Calculated properties

At the r2SCAN level, CaHoCuS3 (Cmcm) shows a nearest neighbours (Cu–S) of 2.31 Å, a nearest neighbours (Ho–S) of 2.71 Å and a nearest neighbours (Ca–S) of 2.85 Å.
According to r²SCAN+rVV10, Cs2TiI2Br4 (I4/mmm) has a nearest neighbours (Ti–Br) of 2.51 Å, a nearest neighbours (Ti–I) of 2.78 Å and a nearest neighbours (Cs–Br) of 3.85 Å.
At the r2SCAN level, Zr6CuAs2 (P-62m) shows a nearest neighbours (Zr–Cu) of 2.63 Å and a nearest neighbours (Zr–As) of 2.84 Å.
At the r²SCAN+rVV10 level, CsMgSbTe3 (P21/m) shows a nearest neighbours (Mg–Te) of 2.79 Å, a nearest neighbours (Sb–Te) of 2.85 Å and a nearest neighbours (Cs–Te) of 3.84 Å.
According to r2SCAN, Ce2OSe2 (Ibam) has a nearest neighbours (Ce–O) of 2.36 Å and a nearest neighbours (Ce–Se) of 3.00 Å.
At the r2SCAN level, Ni5RuRh4 (C2/m) shows a nearest neighbours (Ni–Rh) of 2.51 Å, a nearest neighbours (Ni–Ni) of 2.57 Å and a nearest neighbours (Ni–Ru) of 2.58 Å.
At the r2SCAN level, Ca6Zn5Ge (Cmmm) shows a nearest neighbours (Ca–Zn) of 3.10 Å and a nearest neighbours (Ca–Ge) of 3.13 Å.
At the r2SCAN level, Zr2VS4 (C2/m) shows a nearest neighbours (V–S) of 2.46 Å and a nearest neighbours (Zr–S) of 2.55 Å.
According to r2SCAN, LaY2PuS4 (P2/m) has a nearest neighbours (Y–S) of 2.75 Å, a nearest neighbours (Pu–S) of 2.86 Å and a nearest neighbours (La–S) of 2.90 Å.
At the r2SCAN level, NiPd2Zn3 (P4/mmm) shows a nearest neighbours (Ni–Zn) of 2.49 Å and a nearest neighbours (Pd–Zn) of 2.63 Å.
At the r2SCAN level, Pd2Au2In (C2/m) shows a nearest neighbours (Au–Au) of 2.83 Å, a nearest neighbours (Pd–In) of 2.83 Å, a nearest neighbours (Au–In) of 2.84 Å and a nearest neighbours (Pd–Pd) of 2.85 Å.
According to r²SCAN+rVV10, K3Tl3HgBr8 (R-3m) has a nearest neighbours (Hg–Br) of 2.85 Å, a nearest neighbours (K–Br) of 3.23 Å and a nearest neighbours (Tl–Br) of 3.30 Å.
According to r2SCAN, Sc5Bi2As (Pnma) has a nearest neighbours (Sc–As) of 2.67 Å and a nearest neighbours (Sc–Bi) of 2.98 Å.
According to r2SCAN, Y3FeSn3 (C2/m) has a nearest neighbours (Fe–Sn) of 2.59 Å, a nearest neighbours (Sn–Sn) of 3.00 Å and a nearest neighbours (Y–Sn) of 3.06 Å.
At the r2SCAN level, BaRuTeO6 (P312) shows a nearest neighbours (Te–O) of 1.95 Å, a nearest neighbours (Ru–O) of 2.00 Å and a nearest neighbours (Ba–O) of 2.71 Å.
According to r²SCAN+U, Rb3Ag2PuCl9 (C2/m) has a nearest neighbours (Ag–Cl) of 2.56 Å, a nearest neighbours (Pu–Cl) of 2.64 Å and a nearest neighbours (Rb–Cl) of 3.34 Å.
At the r2SCAN level, PtAg15 (P-6m2) shows a nearest neighbours (Ag–Ag) of 2.87 Å and a nearest neighbours (Pt–Ag) of 2.88 Å.
At the r²SCAN+rVV10 level, Tl3Ho2PuS6 (C2/m) shows a nearest neighbours (Ho–S) of 2.73 Å, a nearest neighbours (Pu–S) of 2.79 Å and a nearest neighbours (Tl–S) of 3.19 Å.
According to r²SCAN+rVV10, C14H12Cl2CuN4S2 (P21) has a nearest neighbours (H–Cl) of 2.24 Å and a nearest neighbours (Cu–Cl) of 2.30 Å.
According to r²SCAN+U, BaAgCuF6 (C2) has a nearest neighbours (Cu–F) of 1.88 Å, a nearest neighbours (Ag–F) of 2.08 Å and a nearest neighbours (Ba–F) of 2.59 Å.
According to r²SCAN+U+rVV10, KCaFeCl5 (C2/c) has a nearest neighbours (Fe–Cl) of 2.32 Å, a nearest neighbours (Ca–Cl) of 2.63 Å and a nearest neighbours (K–Cl) of 3.03 Å.
At the r2SCAN level, La2Pt5Ge (Cm) shows a nearest neighbours (Pt–Ge) of 2.45 Å and a nearest neighbours (La–Pt) of 2.94 Å.
At the r²SCAN+rVV10 level, Au2NpBr6 (C2/c) shows a nearest neighbours (Au–Br) of 2.43 Å and a nearest neighbours (Np–Br) of 2.65 Å.
According to r²SCAN+U, Mg6MnVO8 (P4/mmm) has a nearest neighbours (Mg–O) of 2.06 Å, a nearest neighbours (Mn–O) of 2.13 Å and a nearest neighbours (V–O) of 2.13 Å.
At the r²SCAN+U level, Gd3Fe4AmO12 (Pm) shows a nearest neighbours (Fe–O) of 2.00 Å, a nearest neighbours (Gd–O) of 2.28 Å and a nearest neighbours (Am–O) of 2.31 Å.
At the r²SCAN+U level, Cs2CoF6 (Fm-3m) shows a nearest neighbours (Co–F) of 1.79 Å and a nearest neighbours (Cs–F) of 3.18 Å.
According to r2SCAN, Sc3Pd4P4 (Immm) has a nearest neighbours (Pd–P) of 2.33 Å and a nearest neighbours (Sc–P) of 2.81 Å.
At the r2SCAN level, La2SeF4 (P42/mnm) shows a nearest neighbours (La–F) of 2.50 Å and a nearest neighbours (La–Se) of 3.01 Å.
At the r2SCAN level, MgTiPd4Zn2 (P4/mmm) shows a nearest neighbours (Pd–Zn) of 2.67 Å, a nearest neighbours (Ti–Pd) of 2.67 Å and a nearest neighbours (Mg–Pd) of 2.68 Å.
According to r2SCAN, Ti6RuAs2 (P-62m) has a nearest neighbours (Ti–Ru) of 2.48 Å and a nearest neighbours (Ti–As) of 2.65 Å.
At the r²SCAN+rVV10 level, C8H20NiO8 (P-1) shows a nearest neighbours (H–O) of 0.97 Å, a nearest neighbours (H–C) of 1.09 Å, a nearest neighbours (C–O) of 1.25 Å and a nearest neighbours (Ni–O) of 2.04 Å.
According to r2SCAN, Co3Pt (C2/m) has a nearest neighbours (Co–Co) of 2.42 Å and a nearest neighbours (Co–Pt) of 2.58 Å.